DFT results

HSEsol gives AuCuI6Rb2 (#12) a computed energy gap of 1.6 eV.

DD-r²SCANH with spin-orbit coupling gives KAs4O6Br (P6/mmm) a computed energy gap of 5.4 eV.